DFT results

Formula	Symmetry	Case	expt.	Method	Remark	Computed band gap [eV]
Ba4Ir3RhSb4F4	I-42m	-	-	DFT (LDA)	-	0.0
BaZn₂Al(112̄0) surface	R3̄m, #166	t_film = 6.6 Å	-	GAM	-	0.0
Be₃HgSe₄	P4̄3m, #215	-	-	DFT-HSE06	-	2.7
PtPd₂Cu	Cmcm, #63	-	-	r²SCAN+D3(BJ)	-	0.0
Zr2AuC	Cmcm	(100) surface, 6.5 Å film	-	HISS	-	0.0
AuInSn(110) surface	F4̄3m, #216	t_film = 7.0 Å	-	HSEsol+SOC	-	0.0
In₃Al₂N₂P₃(100) surface	Imm2, #44	t_film = 7.5 Å	-	HSE12s	-	1.3
Nb₂WMoC₄	P3m1, #156	-	-	HISS	-	0.0
NbW₃Mo₈(010) surface	Cmmm, #65	t_film = 14.1 Å	-	r²SCAN+SOC	-	0.0
Tl₈Ga	C2/m, #12	-	-	DFT-r2SCAN	-	0.0
ilmenite-type zinc metatitanate(101̄1) surface	-	t_film = 8.4 Å	bulk ZnTiO3 (R-3): band gap 3.1 eV	DFT-HSE06	-	4.6
CoAu₅Sn₂	Pm, #6	-	-	HISS	-	0.0
Ti₃VCN₃	R3m, #160	-	-	DFT-HSE06	-	0.0
Ti₉Zn₃C₂N	P3̄m1, #164	-	-	DFT-r2SCAN	-	0.0
MoVS₃Se	Cm, #8	ultrathin sheet, number of layers: 2	-	r²SCAN+D3(BJ)+SOC	-	0.0
BaMo₂F₈(010) surface	Immm, #71	t_film = 4.2 Å	-	DFT-HSE06	not the ground state	3.5